DFT results

the gas-phase ion-pair dissociation e⁻ + ZrOBr2 → ZrBr2⁺ + O⁻ + e⁻ was studied in r²SCAN-D4//ωB97X-D3(BJ) (remark: not checked against measurements), where its 0 K thermochemical threshold energy equals 13.19 eV.
Within B3LYP-D4/C-PCM, the TS1 structure on the aqueous-phase pathway for Ge–Si scission of Ge(GeH$_{3}$)$_{2}$(OH)-SiH$_{3}$ (a molecular model of SiGe) by the HF$_{2}$⁻ anion (3 further explicit waters, etchant at 1 mol/L, direct path with no adduct; at this point: Ge-F forms and Ge-Si breaks) is found to have a Ge-Si bond distance (bond to the leaving group) of 3.284 Å, an imaginary frequency magnitude of 83 cm^-1, a length of the partially formed Ge-F bond of 1.878 Å and an angle of the bond being formed to the leaving-group bond of 170 deg.
Within rev-vdW-DF2 on r²SCAN+rVV10 geometries, the reaction As-As + H2O → As-OH + H-As of one molecule with one As-As bond in amorphous As2Se3 (at the bond with the lowest transition state found) (remark: barely checked against measurements; a learned potential made the glass; probably about 0.2 eV too low, to judge by coupled cluster on molecules; a higher saddle may lie on the way) is found to have a transition-state energy above the molecule's lowest state beside the bond of 1.19 eV.
Within ωB97X-D3(BJ), gaseous TiHCl3⁺ (doublet, rearranged, cation of: trichlorohydridotitanium) is found to have a zero-point vibrational energy of 0.315 eV, a smallest harmonic wavenumber of 64 cm^-1 and a largest harmonic wavenumber of 2900 cm^-1.
CoHf$_{2}$ [Fd$\bar{3}$m] (r2SCAN structure) was studied in LAK + Boltzmann transport with a constant mean free path (remark: the same calculation in r2SCAN missed its lab check), where its apparent charge-carrier density from the modulus of the mean Hall constant at 295 K equals 3.45 ×10²² cm⁻³ and its μ$_{Hall}$/ℓ (T = 295 K, MFP ℓ in nm) equals 0.738 cm²/(V s).
Within DFT-r2SCAN, a Ga atom (bonded to 4 O; 3.45 Å from the defect) at interstitial H (charge -1; as a hydroxyl; nearest metals Zn at 2.4 Å, Ga at 2.4 Å, Zn at 2.7 Å, In at 3.1 Å and In at 3.3 Å) in a-InGaZnO$_{4}$ (remark: such values missed their lab check; a learned potential made the glass; metals trap two of the electrons, and in HSE06 such forms are almost never as stable as charge +1; includes a lasting rearrangement of the glass) is found to have a NQCC C_Q for Ga-71 of -17.9 MHz and a η$_{Q}$ of 0.85.
Within DFT-r2SCAN, an O atom (bonded to 3 In and 1 Zn; 3.20 Å from the defect) at an O vacancy (charge +2; the missing O was bonded to 2 In and 1 Zn; nearest metals Zn at 2.2 Å, In at 2.3 Å, In at 2.7 Å, Zn at 3.2 Å and In at 3.3 Å) in amorphous In-Ga-Zn oxide (In:Ga:Zn = 5:1:3) (remark: not checked against measurements; a learned potential made the glass; without the cell's charged background, about 0.2 eV higher per unit of positive charge; with the core hole its sign may differ) is found to have an initial-state O 1s core-level binding energy shift relative to the O average in the defect-free film of 0.96 eV and an O 1s binding energy shift in the initial-state approximation, relative to the same atom without the defect of -0.09 eV.
Within B3LYP-D4/C-PCM with no outer waters, aqueous [Ni(H2NSO3)(H2O)5]⁺ (octahedral, triplet, ligand bound by 1 amide N; ligand, in any protonation state: sulfamate) (remark: a structure keeps a stray imaginary mode) is found to have a largest harmonic wavenumber of 3821 cm^-1.
the gas-phase reaction ScCp3 + HF → ScCp2F + CpH was studied in ωB97M(2)//PBE0-D3(BJ) (remark: not checked against measurements), where its enthalpy of reaction at 298 K equals -93.6 kJ/mol.
an adlayer of Me-amd on Ni/Si-terminated NiSi(010) (axes b < a < c) (1.73 nm² cell, Me-amd: N,N'-dimethylacetamidinate) was studied in r²SCAN+rVV10//rev-vdW-DF2 (remark: not checked against measurements), where its average formation energy per adsorbate at a coverage of 0.6 nm⁻², relative to gas-phase CH$_{4}$, NH$_{3}$ and H$_{2}$ equals 2.40 eV, its average formation energy per adsorbate at a coverage of 1.2 nm⁻², relative to gas-phase CH$_{4}$, NH$_{3}$ and H$_{2}$ equals 2.51 eV, its average formation energy per adsorbate at a coverage of 1.7 nm⁻², relative to gas-phase CH$_{4}$, NH$_{3}$ and H$_{2}$ equals 2.63 eV, its average formation energy per adsorbate at a coverage of 2.3 nm⁻², relative to gas-phase CH$_{4}$, NH$_{3}$ and H$_{2}$ equals 2.76 eV, its average formation energy per adsorbate at a coverage of 2.9 nm⁻², relative to gas-phase CH$_{4}$, NH$_{3}$ and H$_{2}$ equals 2.89 eV and its average formation energy per adsorbate at a coverage of 3.5 nm⁻², relative to gas-phase CH$_{4}$, NH$_{3}$ and H$_{2}$ equals 3.13 eV.
Within DFT-r2SCAN, B on Si's site next to interstitial Fe in diamond cubic Si [Fd-3m] (charge 0, C3v symmetry, local vibrational mode: the 2nd highest of 2 found about its light atoms, 2-fold degenerate) (remark: further local modes may be missing) is found to have a harmonic frequency ω of 552 cm^-1, a harmonic vibrational frequency (64-site supercell, single k-point) of 549 cm^-1 and an ω$_{harm}$ (defect B: ¹¹B → ¹⁰B) of 571 cm^-1.
an isolated neutral Be–As atom pair (lowest electronic state found, the interaction energy over the bare nuclei's repulsion) was studied in scalar-relativistic r²SCAN (remark: not checked against measurements), where its ratio of the interatomic potential to the unscreened nuclear Coulomb repulsion at 0.35 Å equals 0.142, its ratio of the interatomic potential to the unscreened nuclear Coulomb repulsion at 0.4 Å equals 0.119, its ratio of the interatomic potential to the unscreened nuclear Coulomb repulsion at 0.45 Å equals 0.0989, its ratio of the interatomic potential to the unscreened nuclear Coulomb repulsion at 0.5 Å equals 0.0814, its ratio of the interatomic potential to the unscreened nuclear Coulomb repulsion at 0.6 Å equals 0.0549 and its ratio of the interatomic potential to the unscreened nuclear Coulomb repulsion at 0.7 Å equals 0.0380.
Within rev-vdW-DF2, the loss of one F atom from adsorbed SiH$_{3}$F to the Mo(321) surface, leaving SiH$_{3}$* and F* (remark: not checked against measurements) is found to have an energy of reaction with all species adsorbed separately of -0.95 eV.
gaseous Mo(CO)5(PF3) (name: pentacarbonyl(trifluorophosphine)molybdenum) was studied in ωB97X-D3(BJ), where its central atom–ligand distance d(Mo–C) equals 2.054 Å, its internuclear separation R(Mo–P) equals 2.339 Å, its minimum C-Mo-C angle equals 90 deg, its largest C–Mo–C bond angle equals 180 deg, its smallest carbon–molybdenum–phosphorus angle equals 89 deg and its max. bond angle C-Mo-P equals 179 deg.
Within r²SCAN on r²SCAN+rVV10 geometries, a surface C atom (bonded to 3 H, and to O of the adsorbate; 1.2 Å below the adsorbate-free surface's top heavy atom) beside reacted atomic O (turned into CH3O (with CH3 from the slab, on Si)) on amorphous SiO2 with 4.1 Si-CH3 per nm² (coverage 0.69 per nm²) (remark: one small patch, and a learned potential made the glass; other products may be lower) is found to have a C Bader charge (ground state) of 0.45 e and a Bader charge of C with the core hole (hole charge included) of -0.55 e.
An O atom (bonded to 2 Ga and 1 Zn at 1.85 to 2.06 Å) in amorphous In-Ga-Zn-O (In:Ga:Zn = 1:3:2) (defect-free, quenched sample 4) was studied in HSE06 on r²SCAN geometries (remark: such values missed their lab check; a learned potential made the glass), where its ¹⁷O quadrupole coupling C_Q (eQV_zz/h) equals -4.57 MHz.
Within transition-state theory on ωB97M-V//r²SCAN+rVV10, the reaction MoCl5 → MoCl4* + Cl* at a full inhibitor layer of bis(dimethylamino)dimethylsilane (bound by SiMe2(NMe2)2 + H* → SiC4H12N* + C2H7N; 2.3 per nm²), less one molecule per cell, on hydroxylated ZrO$_{2}$($\bar{1}$11) in the monoclinic phase, with 4.5 bridging OH/nm² (1.33 nm² cell, gas at 10 Pa) (remark: not checked against measurements; from a constrained structure, not a true saddle; in the adsorbed product the ligand only bridges to the surface; other bonds change too; the product can fall back, so it assumes a further step that takes 1 s; with estimated vibrations) is found to have a log10(r$_{net}$ / s⁻¹) per site at 250 °C, competing reactions neglected of -1.6, a log10(r$_{net}$ / s⁻¹) per site at 400 °C, competing reactions neglected of -1.3 and a log10(r$_{net}$ / s⁻¹) per site at 550 °C, competing reactions neglected of -1.0.
an N dangling bond (backed by two Si) with S in place of the N near the interface of Si4O5N2 on Si(001) (4.5 Å into the amorphous Si4O5N2 from interface 2) was studied in DFT-r2SCAN (remark: one site in one model; shallow levels aren't counted), where its equilibrium charge state for any Fermi level position in the Si gap equals 0.00 e.
Within DFT-r2SCAN, the $\mathrm{C_{Al}}$–$\mathrm{O_{i}}$ complex in corundum (aluminium oxide) (charge -3) (remark: such values missed their lab check) is found to have a defect-induced change in the 1s binding energy of one oxygen atom 1.1 Å from the center of the defect (initial-state model, relative to the perfect crystal) of -0.71 eV, a defect-induced change in the 1s binding energy of one oxygen atom 1.5 Å from the center of the defect (initial-state model, relative to the perfect crystal) of -0.32 eV, a defect-induced change in the 1s binding energy of one oxygen atom 2.2 Å from the center of the defect (initial-state model, relative to the perfect crystal) of -2.76 eV, an oxygen 1s initial-state core-level shift (CLS) in binding energy with respect to the pristine crystal, for the one atom with the lower value among 2 inequivalent types 2.5 Å from the center of the defect of -2.38 eV, an initial-state O 1s core-level binding energy shift relative to the pristine crystal for an atom 2.5 Å from the defect center (higher value of 2 inequivalent site types at that distance) of -2.28 eV and a defect-induced change in the 1s binding energy of one oxygen atom 2.7 Å from the center of the defect (initial-state model, relative to the perfect crystal) of -1.38 eV.
Within ωB97M-V//ωB97X-D3(BJ), gaseous Mg(allyl) (name: (allyl)magnesium) is found to have an energy of the relaxed cation relative to the cation at the neutral geometry of -0.20 eV and an energy of the relaxed anion relative to the anion at the neutral geometry of -0.16 eV.
An O atom (bonded to 1 In and 3 Zn; 3.09 Å from the defect) at an O vacancy holding one H (charge -1; as H on metal; the missing O was bonded to 1 In, 1 Ga and 2 Zn; nearest metals Zn at 2.0 Å, In at 2.1 Å, Zn at 2.3 Å, Ga at 2.4 Å and Zn at 2.9 Å) in amorphous In-Ga-Zn oxide (In:Ga:Zn = 5:1:6) was studied in LAK on r²SCAN geometries (remark: such values missed their lab check; a learned potential made the glass; it may ionize in a larger cell; metals trap two of the electrons, and in HSE06 such forms are almost never as stable as charge +1), where its ¹⁷O quadrupole coupling C_Q (eQV_zz/h) equals 2.90 MHz.
Within optB88-vdW//rev-vdW-DF2, CHCHNH(ads) → CHCHN(ads) + H(ads) on Si-terminated NiSi$_{2}$(111) (remark: not checked against measurements) is found to have an energy of reaction with all species adsorbed separately of 0.56 eV.
An O atom (bonded to 4 In; 3.38 Å from the defect) at interstitial H (charge -1; as H on metal; nearest metals In at 1.8 Å, In at 1.9 Å, Zn at 3.1 Å, In at 3.3 Å and Ga at 3.3 Å) in amorphous In-Ga-Zn-O (In:Ga:Zn = 4:1:1) was studied in DFT-r2SCAN (remark: not checked against measurements; a learned potential made the glass; usually not the lowest form at this charge; without the cell's charged background, about 0.2 eV higher per unit of positive charge; with the core hole its sign may differ), where its initial-state O 1s core-level binding energy shift relative to the O average in the defect-free film equals -0.31 eV and its O 1s binding energy shift in the initial-state approximation, relative to the same atom without the defect equals 0.04 eV.
S on O's site next to interstitial H in monoclinic HfO2 [P21/c] (charge +3, at a 3-fold site of O, C1 symmetry, atom: the defect's S, with 1 O and 3 Hf as neighbours) was studied in DFT-r2SCAN, where its ω$_{E}$ (stiffest axis, all other atoms clamped) equals 479 cm^-1, its Einstein wavenumber along the intermediate principal axis (all other atoms fixed) equals 351 cm^-1 and its Einstein wavenumber along the softest principal axis (all other atoms fixed) equals 290 cm^-1.
Within r²SCAN-D4//ωB97X-D3(BJ), the gas-phase dissociative electron attachment e⁻ + Me2NNH2 → (CH3)2NNH⁻ + H (parent molecule: 1,1-dimethylhydrazine) (remark: not checked against measurements) is found to have a 0 K thermochemical threshold energy of 3.33 eV.
SiGe (F-43m) with C on 3.12% of the Si sites (7.3×10²⁰ cm⁻³) (ordered alloy, periodic array of neutral dopants, at the undoped r2SCAN lattice, no spin-orbit coupling) was studied in LAK on r²SCAN geometries (remark: not checked against measurements), where its VBM shift upon doping, with host-core alignment equals -0.004 eV, its retained spectral weight at the valence band maximum (VBM) equals 97 %, its C character of the VBM equals 1.4 %, its shift of the conduction band minimum on doping, referenced to the host atomic cores equals -0.013 eV, its conduction-band-edge spectral weight after doping equals 91 % and its proportion of the CBM wavefunction residing on C equals 3.3 %.
Si–C bond hydrolysis of the low-k SiCOH model cluster Si(OH)$_{3}$-CH$_{3}$ in liquid water (3 further explicit waters, in pure water, associative path) was studied in PBE0-D3(BJ)/SMD//B3LYP-D4 (remark: this method missed its lab check; the change with temperature is unreliable), where its log10 of the reaction rate per bond in 1/s from the Eyring equation for pure water at 80 °C equals -18.5 and its log10 of the reaction rate per bond in 1/s from the Eyring equation for pure water at 160 °C equals -14.5.
the elementary step HCOOH* → HCOO* + H* on CO-covered Rh(111) with 6.0 preadsorbed CO per nm² (1.01 nm² cell) was studied in optB88-vdW//rev-vdW-DF2 (remark: not checked against measurements), where its energy of reaction with all species adsorbed separately equals -0.37 eV.
Within ωB97M-V/SMD//B3LYP-D4, Si–O hydrolysis (cluster: Si(OH)F$_{2}$-OSi(OH)$_{3}$, model for: SiO$_{2}$, reagent and solvent: water) (3 further explicit waters, in pure water, associative path) (remark: this method missed its lab check) is found to have a Gibbs free energy of the reactant complex relative to the separated reactants at 25 °C of -2.0 kJ/mol, a first transition-state free energy referenced to the reactants at infinite separation (silicon–oxygen bond formation, 25 °C) of 24.1 kJ/mol, a relative Gibbs energy of intermediate 1 (adduct, 25 °C, separated reactants = 0) of 17.1 kJ/mol, a TS2 free energy referenced to the free reactants (H-transfer step, T = 25 °C) of 29.7 kJ/mol, a ΔG of the second intermediate vs. separated reactants (adduct, 25 °C) of 23.3 kJ/mol and a G(TS3, H transfer) − G(isolated reactants) at 25 °C of 35.4 kJ/mol.
the [1$\bar{1}$0] symmetric tilt boundary Σ17(334) in Ag (fcc) was studied in RPBE (remark: not checked against measurements; a lower structure may exist; the cut leaves faces that lie above the crystal's plain ones; may depend on the cell's size), where its W$_{sep}$ equals 1.02 J/m².
Within r²SCAN-D4//ωB97X-D3(BJ), the gas-phase dissociative electron attachment e⁻ + Ir(Me-amd)(CO) → Ir(Me-amd)⁻ (rearranged) + CO (Me-amd: N,N'-dimethylacetamidinato) (remark: not checked against measurements; includes a large, rough spin-orbit shift) is found to have a 0 K thermochemical threshold energy of 2.70 eV.
Heusler Cu2HfAl [Fm-3m] (r2SCAN structure) was studied in r²SCAN + spin-orbit coupling, where its average Fermi velocity equals 8.15 ×10⁵ m/s.